r2SCAN shifted to the HSE06 gap gives Ca2Cu(PO4)2 in C2/m an onset of direct absorption at 1 per μm of 4.28 eV, a calculated onset above band gap of 0.07 eV, an onset of direct absorption at 10 per μm of 4.28 eV, a direct absorption at 589 nm of 0.00 per μm and an efficiency of an ideal solar cell 0.5 μm thick by direct absorption of 0.0 %.
r2SCAN+U shifted to the HSE06 gap gives BaDy$_{2}$CoO$_{5}$ in Immm, No. 71 (remark: 4f levels left out) an onset of direct absorption at 1 per μm of 3.89 eV, a calculated onset above band gap of 0.70 eV, an onset of direct absorption at 10 per μm of 5.19 eV, a direct absorption at 589 nm of 0.00 per μm and an efficiency of an ideal solar cell 0.5 μm thick by direct absorption of 0.3 %.
r2SCAN shifted to the HSE06 gap gives calcio-olivine (dicalcium silicate) an onset of direct absorption at 1 per μm of 6.50 eV, a calculated onset above band gap of 0.57 eV, an onset of direct absorption at 10 per μm of 7.39 eV, a direct absorption at 589 nm of 0.00 per μm and an efficiency of an ideal solar cell 0.5 μm thick by direct absorption of 0.0 %.
r2SCAN+rVV10 shifted to the HSE06 gap predicts that C$_4$H$_{12}$Cl$_4$N$_2$Pt in Cmce, orthorhombic has an onset of direct absorption at 1 per μm of 5.06 eV, a calculated onset above band gap of 1.37 eV, an onset of direct absorption at 10 per μm of 5.30 eV, a direct absorption at 589 nm of 0.00 per μm and an efficiency of an ideal solar cell 0.5 μm thick by direct absorption of 0.0 %.
r2SCAN shifted to the HSE06 gap gives orthorhombic indium vanadate an onset of direct absorption at 1 per μm of 4.97 eV, a calculated onset above band gap of 0.26 eV, an onset of direct absorption at 10 per μm of 5.10 eV, a direct absorption at 589 nm of 0.00 per μm and an efficiency of an ideal solar cell 0.5 μm thick by direct absorption of 0.0 %.
r2SCAN shifted to the HSE06 gap predicts that AmSb$_3$O$_9$ in Cmcm, orthorhombic has an onset of direct absorption at 1 per μm of 3.02 eV, a calculated onset above band gap of 0.02 eV, an onset of direct absorption at 10 per μm of 5.73 eV, a direct absorption at 589 nm of 0.00 per μm and an efficiency of an ideal solar cell 0.5 μm thick by direct absorption of 3.1 %.
r2SCAN+rVV10 shifted to the HSE06 gap gives C$_{15}$H$_{17}$N$_3$O$_5$ in P2$_1$, monoclinic an onset of direct absorption at 1 per μm of 5.45 eV, a calculated onset above band gap of 0.07 eV, an onset of direct absorption at 10 per μm of 5.75 eV, a direct absorption at 589 nm of 0.00 per μm and an efficiency of an ideal solar cell 0.5 μm thick by direct absorption of 0.0 %.
r2SCAN+U shifted to the HSE06 gap gives Li$_{2}$Mn(CO$_{3}$)(PO$_{4}$) in P2$_{1}$/m an onset of direct absorption at 1 per μm of 2.97 eV, a calculated onset above band gap of 0.19 eV, an onset of direct absorption at 10 per μm of 3.24 eV, a direct absorption at 589 nm of 0.00 per μm and an efficiency of an ideal solar cell 0.5 μm thick by direct absorption of 4.2 %.
r2SCAN shifted to the HSE06 gap predicts that AlLi$_2$B$_5$O$_{10}$ in P2$_1$/c, monoclinic has an onset of direct absorption at 1 per μm of 8.21 eV, a calculated onset above band gap of 0.74 eV, an onset of direct absorption at 10 per μm of 8.91 eV, a direct absorption at 589 nm of 0.00 per μm and an efficiency of an ideal solar cell 0.5 μm thick by direct absorption of 0.0 %.
r2SCAN+rVV10 shifted to the HSE06 gap predicts that C$_6$H$_4$N$_4$O$_3$Zn in P2$_1$/c, monoclinic has an onset of direct absorption at 1 per μm of 4.30 eV, a calculated onset above band gap of 0.08 eV, an onset of direct absorption at 10 per μm of 4.31 eV, a direct absorption at 589 nm of 0.00 per μm and an efficiency of an ideal solar cell 0.5 μm thick by direct absorption of 0.0 %.
r2SCAN shifted to the HSE06 gap predicts that Sr$_3$Cu$_3$P$_4$O$_{16}$ in C2/c, monoclinic has an onset of direct absorption at 1 per μm of 3.79 eV, a calculated onset above band gap of 0.22 eV, an onset of direct absorption at 10 per μm of 4.37 eV, a direct absorption at 589 nm of 0.00 per μm and an efficiency of an ideal solar cell 0.5 μm thick by direct absorption of 0.2 %.
r2SCAN shifted to the HSE06 gap predicts that Ti$_4$Pb$_2$O$_9$F$_2$ in C2/m, monoclinic has an onset of direct absorption at 1 per μm of 4.34 eV, a calculated onset above band gap of 0.60 eV, an onset of direct absorption at 10 per μm of 4.67 eV, a direct absorption at 589 nm of 0.00 per μm and an efficiency of an ideal solar cell 0.5 μm thick by direct absorption of 0.0 %.
r2SCAN shifted to the HSE06 gap gives PuNaF$_4$ in P4/mmm, tetragonal an onset of direct absorption at 1 per μm of 4.19 eV, a calculated onset above band gap of 0.68 eV, an onset of direct absorption at 10 per μm of 6.12 eV, a direct absorption at 589 nm of 0.00 per μm and an efficiency of an ideal solar cell 0.5 μm thick by direct absorption of 0.1 %.
r2SCAN shifted to the HSE06 gap with spin–orbit coupling gives BiCaF$_5$ in P2$_1$/c, monoclinic an onset of direct absorption at 1 per μm of 5.94 eV, a calculated onset above band gap of 0.48 eV, an onset of direct absorption at 10 per μm of 6.16 eV, a direct absorption at 589 nm of 0.00 per μm and an efficiency of an ideal solar cell 0.5 μm thick by direct absorption of 0.0 %.
r2SCAN shifted to the HSE06 gap with spin–orbit coupling gives NaCa2NpO6 in R3 an onset of direct absorption at 1 per μm of 2.95 eV, a calculated onset above band gap of 0.02 eV, an onset of direct absorption at 10 per μm of 4.37 eV, a direct absorption at 589 nm of 0.00 per μm and an efficiency of an ideal solar cell 0.5 μm thick by direct absorption of 4.2 %.
r2SCAN shifted to the HSE06 gap gives BaCuPO$_4$F in P2$_1$2$_1$2$_1$, orthorhombic an onset of direct absorption at 1 per μm of 3.99 eV, a calculated onset above band gap of 0.03 eV, an onset of direct absorption at 10 per μm of 5.16 eV, a direct absorption at 589 nm of 0.00 per μm and an efficiency of an ideal solar cell 0.5 μm thick by direct absorption of 0.0 %.
r2SCAN shifted to the HSE06 gap predicts that YScGe2O7 in C2 has an onset of direct absorption at 1 per μm of 6.01 eV, a calculated onset above band gap of 0.06 eV, an onset of direct absorption at 10 per μm of 6.80 eV, a direct absorption at 589 nm of 0.00 per μm and an efficiency of an ideal solar cell 0.5 μm thick by direct absorption of 0.0 %.
r2SCAN+rVV10 shifted to the HSE06 gap gives ordered Rb$_{0.5}$K$_{0.5}$AuS in Amm2, orthorhombic an onset of direct absorption at 1 per μm of 3.45 eV, a calculated onset above band gap of 0.54 eV, an onset of direct absorption at 10 per μm of 3.74 eV, a direct absorption at 589 nm of 0.00 per μm and an efficiency of an ideal solar cell 0.5 μm thick by direct absorption of 1.8 %.
r2SCAN+U shifted to the HSE06 gap predicts that NiK$_2$O$_2$ in I4/mmm, tetragonal has an onset of direct absorption at 1 per μm of 4.15 eV, a calculated onset above band gap of 0.18 eV, an onset of direct absorption at 10 per μm of 4.69 eV, a direct absorption at 589 nm of 0.00 per μm and an efficiency of an ideal solar cell 0.5 μm thick by direct absorption of 0.0 %.
r2SCAN shifted to the HSE06 gap gives CsMgAlH6 in Imma an onset of direct absorption at 1 per μm of 5.17 eV, a calculated onset above band gap of 0.54 eV, an onset of direct absorption at 10 per μm of 5.25 eV, a direct absorption at 589 nm of 0.00 per μm and an efficiency of an ideal solar cell 0.5 μm thick by direct absorption of 0.0 %.
r2SCAN shifted to the HSE06 gap gives Cu$_2$CsF$_5$ in P2$_1$/c, monoclinic an onset of direct absorption at 1 per μm of 4.55 eV, a calculated onset above band gap of 0.02 eV, an onset of direct absorption at 10 per μm of 4.56 eV, a direct absorption at 589 nm of 0.00 per μm and an efficiency of an ideal solar cell 0.5 μm thick by direct absorption of 0.0 %.
r2SCAN+rVV10 shifted to the HSE06 gap predicts that GdI$_3$·9H$_2$O in Pmmn, orthorhombic has an onset of direct absorption at 1 per μm of 5.51 eV, a calculated onset above band gap of 0.20 eV, an onset of direct absorption at 10 per μm of 6.67 eV, a direct absorption at 589 nm of 0.00 per μm and an efficiency of an ideal solar cell 0.5 μm thick by direct absorption of 0.0 %.
r2SCAN+rVV10 shifted to the HSE06 gap predicts that PmPbKBr$_6$ in P-31c, trigonal (remark: 4f levels left out) has an onset of direct absorption at 1 per μm of 5.06 eV, a calculated onset above band gap of 0.04 eV, an onset of direct absorption at 10 per μm of 5.06 eV, a direct absorption at 589 nm of 0.00 per μm and an efficiency of an ideal solar cell 0.5 μm thick by direct absorption of 0.0 %.
r2SCAN+rVV10 shifted to the HSE06 gap gives C$_6$H$_6$AgNO$_3$S in P2$_1$/c, monoclinic an onset of direct absorption at 1 per μm of 4.46 eV, a calculated onset above band gap of 0.23 eV, an onset of direct absorption at 10 per μm of 4.57 eV, a direct absorption at 589 nm of 0.00 per μm and an efficiency of an ideal solar cell 0.5 μm thick by direct absorption of 0.0 %.